Calculated properties

We ran r²SCAN on BaRhIrP2 in I-4m2 and found that its formation energy is -1.1 eV per atom.

When U2PtSi2 in C2/m is calculated with r²SCAN, the formation energy is -0.6 eV per atom.